## RbInSe2O6 in Pnma
DFT (r2SCAN) results
distance to the next valence band: 0.00 eV

## PuBr2Cl4 in C2/m
r2SCAN+rVV10 results
band centre from the valence band top (filled shells, Cl 3p): -3.13 eV

## Cu9Ni2La in I41/amd
DFT (r2SCAN) results
interband ε2 (3 eV): 12
interband ε2 (5 eV): 5.7

## NbLa3N4 in Pmn21
DFT (r2SCAN) results
mean Bader charge (La): 1.57 e
mean Bader charge (Nb): 2.21 e
mean Bader charge (N): -1.73 e